Formula & Symmetry & Theory & Remark & Heat of formation [eV atom⁻¹] \\
\hline
BaVN3 & Cmcm & DFT-PBEsol & - & -0.94 \\
Ag4Sn2Se3STe2 & P1 & DFT-HSE06 & - & -0.28 \\
Cd6S2Se3Te & P3m1 & PET-OMat-S (machine-learned potential) & - & -0.59 \\
RbAcSeTe & R3m & BEEF-vdW & - & -1.68 \\
MgZr3N & Pmmm & MACE-MPA-0 (machine-learned potential) & - & -0.71 \\
WRu3C4 & R3m & optB88-vdW & - & 0.47 \\
strontium hafnium selenide & P-1 & AM05 & doubtful: it includes the strain energy of another functional's geometry & -1.53 \\
FeAsF6 & R-3 & r²SCAN+rVV10 & not the ground state & -2.30 \\
Zn2Ga2Sn2Sb5As & C2 & DFT (LDA) & doubtful: it includes the strain energy of another functional's geometry & -0.03 \\
CuHg2AlSe4 & I-4 & DFT (LDA) & doubtful: it includes the strain energy of another functional's geometry & -0.41 \\
PbSi5 & C2/m & optB88-vdW & - & 0.20 \\
TiPtZn & Cmcm & r²SCAN+D3(BJ)+SOC & - & -0.79 \\
ordered AlP0.6Sb0.4 & I-4m2 & WC & doubtful: it includes the strain energy of another functional's geometry & -0.36 \\
Mg2ZnCd3Se3Te3 & Cm & DFT-HSE06 & - & -0.83 \\
MgSiP2O8 & C2/m & WC & doubtful: it includes the strain energy of another functional's geometry & -2.43 \\
ZrHfS3Se & P3m1 & SCAN+rVV10 & - & -1.75 \\